parawollastonite (CaSiO<sub>3</sub>) in P2<sub>1</sub>/c
functional: r2SCAN
1D u<sub>rms</sub>(Ca) at 0 K: 0.047 angstrom
1D u<sub>rms</sub>(Si) at 0 K: 0.041 angstrom
1D u<sub>rms</sub>(O) at 0 K: 0.058 angstrom

BaCaSn in P4/nmm
functional: r2SCAN
max. phonon frequency: 216 1/cm
average phonon wavenumber: 103 1/cm
T<sub>D</sub> derived from the average phonon frequency: 198 K
largest phonon DOS gap: 0 1/cm
ZPVE: 19.2 meV/atom
specific heat at constant volume at 298 K: 0.246 J/(g K)